Calculated properties

1. cubic C (Fd-3m, No. 227), substitutional lanthanum (La(C)), electrically neutral, paramagnetic with 1 unpaired e⁻: HSE06 (remark: rough, as its electronic state depends on the k-points) minimum lanthanum–carbon separation r_min 1.94 Å, La–C distance (2nd to 4th nearest C atoms) 2.04 Å